{"compound": "MgTiTa (110)", "space_group": "P4/nmm, no. 129", "system": "9.2 Å slab", "method": "DFT (PBEsol)", "E_surf [J m⁻²]": 1.75}
{"compound": "Fe2Ni3Cu", "space_group": "P4/mmm, no. 123", "method": "N12", "net magnetic moment μ [Bohr magnetons per atom]": 1.08}
{"compound": "Zr4PdAg", "space_group": "P4/mmm, no. 123", "system": "neutral V(Pd), supercell size: 24 atoms, reference: pure elements", "method": "r²SCAN+SOC", "remark": "doubtful: it includes the strain energy of another functional's geometry", "E_form [eV]": 2.28}
{"compound": "Hf2TaSe4Te2", "space_group": "C2/m", "system": "sheet, 2 layers", "method": "rVV10", "electronic density of states near the Fermi level (within about 0.2 eV) [states/eV per atom]": 0.415}